Calculated properties

We ran DFT (PBE) on BC2As in Pmm2 (-1% biaxial strain in the (100) plane) and found that its density of states within about 0.2 eV of the Fermi energy is 0.011 states/eV per atom.

We ran DFT (PBE) on Al3PAsSb in P3m1 (+2% uniaxial strain along [11-20]) and found that its softest optical mode frequency at q = 0 (negative if unstable) is 54.12 1/cm.